Q: What does rev-vdW-DF2 give for an ordered monolayer of the sulfonic acid C18H38O3S (R-SO3H → RSO3* + ½ H2, R = octadecyl) on clean RuAl(110) surface (1-molecule cell, 3.99 molecules/nm²) (remark: not checked against measurements; r2SCAN+rVV10's magnetism here may be an artefact)?
A: The grafting energy per molecule from the vapour onto the ungrafted surface (favourable when negative) is -3.08 eV, the area-normalized reaction energy with respect to the uncoated substrate and the vapor (negative values favorable) is -12.3 eV/nm² and the work function of the bare surface is 4.98 eV.

Q: What does BEEF-vdW on rev-vdW-DF2 geometries give for an ordered monolayer of the alkyne C6H10 (R-C≡CH → RCC* + ½ H2, R = butyl) on clean tantalum (110) surface (1-molecule cell, 4.35 molecules/nm²) (remark: not checked against measurements)?
A: The grafting energy per molecule from the vapour onto the ungrafted surface (favourable when negative) is -3.80 eV and the work function of the bare surface is 5.01 eV.

Task: estimate the BEEF-vdW on rev-vdW-DF2 geometries result for an ordered monolayer of the carboxylic acid C9H18O2 (R-COOH → RCOO* + H*, R = octyl, H* on a surface anion) on bare wurtzite ZnO(10-10) (4.47 molecules per nm², 3 per cell) (remark: not checked against measurements).
Answer: grafting energy per molecule from the vapour onto the ungrafted surface (favourable when negative) -2.32 eV

Task: estimate the BEEF-vdW on rev-vdW-DF2 geometries result for an ordered monolayer of the amine C10H6F17N (R-NH2 → RNH2*, R = 1H,1H,2H,2H-perfluorodecyl) on bare monoclinic ZrO₂(1̄11) substrate (3-molecule cell, 3.38 molecules/nm²) (remark: not checked against measurements).
Answer: grafting energy per molecule from the vapour onto the ungrafted surface (favourable when negative) -1.59 eV

Q: What does optB88-vdW on rev-vdW-DF2 geometries give for an ordered monolayer of the phosphonic acid C8H19O3P (R-PO(OH)2 → RPO3H* + ½ H2, R = octyl) on clean aluminum (111) surface (2-molecule cell, 4.15 molecules/nm²) (remark: not checked against measurements; a thicker slab binds a little more weakly)?
A: The grafting energy per molecule from the vapour onto the ungrafted surface (favourable when negative) is -3.50 eV.

Q: What does r2SCAN+rVV10 on rev-vdW-DF2 geometries give for an ordered monolayer of the carboxylic acid C8H8O2 (R-COOH → RCOO* + H*, R = benzyl, H* on a surface anion) on pristine (110) surface of rutile SnO₂ (1-molecule cell, 2.33 molecules/nm²) (remark: not checked against measurements; sensitive to the slab's thickness)?
A: The grafting energy per molecule from the vapour onto the ungrafted surface (favourable when negative) is -3.43 eV.

Task: estimate the rev-vdW-DF2 result for an ordered monolayer of the thiol C11H24OS (R-SH → RS* + ½ H2, R = 11-hydroxyundecyl) on clean platinum (111) surface (1-molecule cell, 3.75 molecules/nm²) (remark: not checked against measurements).
Answer: grafting energy per molecule from the vapour onto the ungrafted surface (favourable when negative) -2.56 eV, area-normalized reaction energy with respect to the uncoated substrate and the vapor (negative values favorable) -9.6 eV/nm² and work function of the bare surface 5.97 eV

Task: estimate the rev-vdW-DF2 result for an ordered monolayer of the sulfonic acid C8H18O3S (R-SO3H → RSO3* + ½ H2, R = octyl) on clean iridium (111) surface (1-molecule cell, 5.24 molecules/nm²) (remark: not checked against measurements; a thicker slab probably binds a little more strongly).
Answer: grafting energy per molecule from the vapour onto the ungrafted surface (favourable when negative) -1.38 eV and area-normalized reaction energy with respect to the uncoated substrate and the vapor (negative values favorable) -7.2 eV/nm²